| Formula | Method | Distance to the nearest Nb atom (at its lowest site) [Å] | Height above the clean surface's outermost atom (at its lowest site) [Å] | Bader charge (at its lowest site) [e] | Magnitude of its Hirshfeld spin moment (at its lowest site) [μB] |
|---|---|---|---|---|---|
| Ag_1 on Nb(110) | r²SCAN+rVV10 | 2.77 | 2.18 | -0.44 | 0.00 |